Computed values

At the TASK level, PdS2Br6 in P-1, no. 2 (P = 8 GPa) (remark: doubtful) shows a directionally averaged hole effective mass (harmonic mean) of 0.470 m₀.